Crystal; Symmetry; Method; Result
B5N3As2; Imm2; DFT-r2SCAN; density of states within about 0.2 eV of the Fermi level 0.025 states/eV per atom
Ga2NP; P-4m2; MACE-MPA-0 (machine-learned potential); volume 16.1 Å³ per atom